DFT results

When Ba2TiSnO6 [P4/mmm, #123] (+2.4% biaxial strain in the (001) plane, other dimensions held) is calculated with GGA-PBEsol, the strain energy E_s is 16.96 meV per atom and the mean biaxial stress (tension positive) is 8.311 GPa.
We ran SevenNet-l3i5 (machine-learned potential) on CaV2O6 [C2/m, #12] (+1% uniaxial strain along [001], other dimensions held) and found that its strain energy E_s is 0.412 meV per atom and its σ_uniaxial (tensile > 0) is 0.844 GPa.
We ran PET-MAD-S 1.6 (machine-learned potential) on Pb2CdSeTe2 [I4mm, #107] (+3% biaxial strain in the (001) plane, other dimensions held) and found that its strain energy E_s is 17.01 meV per atom and its mean biaxial stress (tension positive) is 2.677 GPa.
When 1T-SnSe2 (+1.5% uniaxial strain along [11-20]) is calculated with PBE+D3, the strain energy E_s is 1.584 meV per atom and the σ_uniaxial (tensile > 0) is 1.242 GPa.
We ran EAM (force field) on PtAgCuAl [Pmmm, #47] (+3.6% uniaxial strain along [001]) (remark: doubtful: it relaxed to a cell whose proportions differ from the given one's by over 8%) and found that its strain energy E_s is 5.851 meV per atom and its σ_uniaxial (tensile > 0) is 3.625 GPa.
We ran CHGNet 0.3.0 (machine-learned potential) on a freestanding sheet of HgGeTe2 (+2.4% biaxial strain in its plane) and found that its strain energy E_s is 1.621 meV per atom and its average in-plane stress σ_2D (+ tensile, − compressive) is 0.249 N/m.
We ran HSEsol on rutile SnO2 [P42/mnm] (+1.2% biaxial strain in the (110) plane) (remark: doubtful: it includes the strain energy of another functional's geometry) and found that its strain energy E_s is 15.69 meV per atom.
When Mo2SSeTe2 [P3m1, #156] (+1% biaxial strain in the (0001) plane) is calculated with DFT-LDA, the strain energy E_s is 2.621 meV per atom and the mean biaxial stress (tension positive) is 2.075 GPa.
When SrZn2P2 [P-3m1] (+4.5% shear strain between [11-20] and [0001]) is calculated with r2SCAN meta-GGA, the strain energy E_s is 5.102 meV per atom and the shear stress τ is 1.785 GPa.
We ran EAM (force field) on L10 PtPd [P4/mmm] (-1.5% biaxial strain in the (001) plane, other dimensions held) and found that its strain energy E_s is 12.44 meV per atom and its mean biaxial stress (tension positive) is -9.378 GPa.
We ran r2SCAN meta-GGA on anatase (TiO2) (+3% biaxial strain in the (001) plane, other dimensions held) and found that its strain energy E_s is 30.22 meV per atom and its mean biaxial stress (tension positive) is 13.04 GPa.
When Na3Cl2Br [P-6m2, #187] (+3% biaxial strain in the (0001) plane) is calculated with SevenNet-0 (machine-learned potential), the strain energy E_s is 6.244 meV per atom and the mean biaxial stress (tension positive) is 1.293 GPa.